Computed values

When CSn5 (space group P-1, #2) is calculated with r²SCAN, the ρ is 6.05 g cm⁻³, the signed distance to the hull of all other phases (positive above) is 384 meV/atom, the cohesive energy is 3.60 eV atom⁻¹ and the density of states at the Fermi energy is 0.02 per eV per atom.
When AlBO3 (space group Pna2_1, #33) is calculated with DD-r2SCANH, the DD-r2SCANH minimum direct gap minus fundamental gap is 0.00 eV.
We ran r2SCAN+U+rVV10 on BiV3O6 (space group Cc) and found that its largest local moment is 1.50 μ_B, its magnetization is 0.00 T and its lowest energy among non-FM spin configurations, referenced to FM is -71 meV per magnetic atom.
We ran HSE on Be3P4Zn3 (space group Pmm2, #25) and found that its computed E_g^dir is 1.86 eV.
We ran r2SCAN+rVV10 on AsMgSeY (space group Pmmn, #59) and found that its atomic volume is 23 Å³/atom.
We ran r2SCANh on MgO2V (space group I4_1/amd, #141) and found that its formation energy from the elements is -2.8 eV atom⁻¹.
When B4ThV (space group Cmmm, #65) is calculated with r²SCAN, the formation energy from the elements is -0.7 eV atom⁻¹.
We ran HSE on HNZr (space group F-43m, #216) and found that its computed E_g^dir is 2.90 eV.
When Fe2W2O9 (space group Cmc21) is calculated with r2SCAN+U, by a search for non-collinear orders, the total magnetization from a noncollinear calculation is 0.00 μB per formula unit.
When O4TcTi (space group I4_1md, #109) is calculated with HSE, the atomic volume is 11 Å³/atom.
We ran HSE on As6Re3Si (space group I4/mmm, #139) and found that its computed E_g^dir is 0.69 eV and its bandgap calculated with spin–orbit coupling (SOC) is 0.51 eV.
We ran r²SCAN on C4CaCo4Y3 (space group P-42m, #111) and found that its formation energy from the elements is -0.3 eV atom⁻¹.